compound & symmetry & case & method & remark & result \\
\hline
amorphous HfO2 with 6.7 OH per nm², then modified (OH replaced by Br: 1.7 per nm²) & - & recoil ejection of HfBr from the surface, kick along the outward normal to the group HfBr as a whole, which has 5 Hf-O bonds to the surface and whose Hf lies 2.58 Å below the highest atom, 1.19 nm² cell at 0 K & r2SCAN molecular dynamics & not checked against measurements; may be off, as the trajectory didn't conserve energy well; a learned potential made the glass & outward kinetic energy left to the HfBrO(OH)2 once it has escaped (estimated after a recoil of 16.45 eV) 0.23 eV \\
product complex for the gas-phase ligand-exchange reaction WH$_2$F$_4$ + AlH$_3$ → WH$_3$F$_3$ + AlH$_2$F & - & singlet & PW6B95-D3(BJ)//ωB97X-D3(BJ) & not checked against measurements & enthalpy at 298 K relative to the separated reactants -265.1 kJ/mol \\
B1 MgO & - & oxygen vacancy defect, net spin 1 μB at charge +1 and 0 μB at charge 0 & DFT (r2SCAN) & such values missed their lab check & relaxation energy (charge +1, from the geometry of charge 0) 1.18 eV; Huang Rhys factor (charge +1, from the geometry of charge 0) 17; effective phonon energy (charge +1, along the +1/0 configuration coordinate) 62 meV; relaxation energy (charge 0, from the geometry of charge +1) 1.16 eV; Huang Rhys factor (charge 0, from the geometry of charge +1) 17; effective phonon energy (charge 0, along the +1/0 configuration coordinate) 63 meV \\
SiHI$_2$ on the mixed silicon/titanium-terminated Ti$_5$Si$_3$ (0001) surface & - & - & rev-vdW-DF2 & the program warned about an electronic state; some starts fell apart, so it may be short-lived & shortest bond from adsorbate I to surface Ti 2.97 Å; shortest bond from adsorbate Si to surface Ti 2.48 Å; shortest bond from adsorbate H to surface Ti 2.10 Å; I-Si bond length within the adsorbate 2.57 Å; Si-H bond length within the adsorbate 1.57 Å \\
polar orthorhombic (Pca21) Hf$_{0.25}$Zr$_{0.75}$O$_2$ with Ba on 3.12% of the cation sites and compensating vacancies on 1.56% of the O sites & - & stress-free, one quasi-random Zr24Hf7BaO63 cell, uniform polarization reversal with the polar and spacer layers swapping roles & DFT-PBEsol & not checked against measurements & switching barrier 56.1 meV per formula unit; energy of the reversed state relative to the start, with the dopants left in place 25.5 meV per formula unit; spontaneous polarization (half the charge switched along c) 49.2 μC/cm² \\
α-cristobalite SiO2(101) with 2.4 OSiMe3 and 2.4 OH per nm² & - & N atom (in a molecule with no bond to the surface; bonded to N and C) of intact adsorbed benzotriazole, coverage 0.61 per nm² & r2SCAN+rVV10 & one of several forms of this termination & bond length N-N 1.29 Å; bond length N-C 1.37 Å; height above the adsorbate-free surface's top heavy atom 0.0 Å \\
CH$_3$I adsorbed on the (110) facet of Mo$_5$Si$_3$ with Si as the terminating layer & - & - & detailed balance with unit sticking on rev-vdW-DF2 & this method missed its lab check on binding energies & log10 of the desorption rate constant in s⁻¹ (200 °C) 6.4; log10 of the desorption rate constant in s⁻¹ (300 °C) 7.9; log10 of the desorption rate constant in s⁻¹ (400 °C) 8.9 \\
alpha-Al$_2$O$_3$ & - & carbon dopant on an oxygen site, net spin 0 μB at charge +6 and 1 μB at charge +5, in a metastable form at charge +6 & DFT (r2SCAN) & it has rearranged away from the named sites; one charge is never the lowest (negative U); the same atoms are lower as another defect; an unsure charge correction; such values missed their lab check & relaxation energy (charge +6, from the geometry of charge +5) 2.02 eV; Huang Rhys factor (charge +6, from the geometry of charge +5) 29; effective phonon energy (charge +6, along the +6/+5 configuration coordinate) 64 meV; relaxation energy (charge +5, from the geometry of charge +6) 2.45 eV; Huang Rhys factor (charge +5, from the geometry of charge +6) 32; effective phonon energy (charge +5, along the +6/+5 configuration coordinate) 72 meV \\
cleavage of the Ta–O bond by aqueous F⁻ in the TaO(OH)$_2$-OTaO(OH)$_2$ cluster model of Ta$_2$O$_5$ & - & no further explicit waters, etchant at 1 mol/L, a path on which the metal first binds the new group & r2SCAN-D4/SMD//B3LYP-D4 & this method missed its lab check; the change with temperature is unreliable; the metal has fewer neighbors than in many solids, so may react far more easily than its film; the metal may hold too few waters; with so few waters the barrier may be far off; ωB97M-V's barriers on metals are below measured ones; forms with a further bridge, which can be much lower, were left out & log10 of the Eyring rate per bond in s⁻¹ (80 °C, 1 mol/L of etchant) 1.7 \\
NbAs & I41md & free-standing 0.68 nm thick (112) film, 6 atomic layers, unlike faces with the top one Nb-terminated, with 3.2 F atoms/nm² adsorbed in an ordered layer on the top face, 300 K, current along [11-1] & DFT (r2SCAN) & not checked against measurements; magnetic here, unlike the bulk, perhaps spuriously; functionals differ widely on its moments; very sensitive to the Fermi level & ballistic conductance per width 0.514 G₀/nm; ballistic conductance per cross-sectional area 0.0586 ×10¹⁵ S/m²; ratio to the bulk's ballistic conductance per area 1.97; ratio to the bulk's conductivity (at the same constant relaxation time) 0.842; share of the ballistic conductance in the majority spin channel 66 % \\
beta-Ga$_2$O$_3$ & C2/m & defect pair of a lithium dopant on a gallium site and a fluorine dopant on an oxygen site, charge 0, spin 1/2, on the Ga site with 4 O at a mean 1.84 Å and the O site with 3 Ga at a mean 1.91 Å, about C1 symmetry, nucleus: Ga with 4 O at 1.83 to 1.86 Å, 3.33 Å from the atom with the most spin & PBEsol on HSE06 geometries & - & quadrupole coupling eQVzz/h of ⁶⁹Ga 15.7 MHz; net spin on the atom (in its Voronoi cell) -0.001 electrons \\
the reaction cod* + O* → cyclo[CCH2CH2CHCHCH2CH2CH]* + OH* on Ir(100) & - & cod: 1,5-cyclooctadiene & harmonic transition-state theory on optB88-vdW//rev-vdW-DF2 & the same calculation in rev-vdW-DF2 missed its lab check on barriers & log10 of the forward rate constant in s⁻¹ (200 °C, per site at unit coverages) 5.4; log10 of the forward rate constant in s⁻¹ (300 °C, per site at unit coverages) 6.7; log10 of the forward rate constant in s⁻¹ (400 °C, per site at unit coverages) 7.6; log10 of the backward rate constant in s⁻¹ (300 °C, per site at unit coverages) 5.3 \\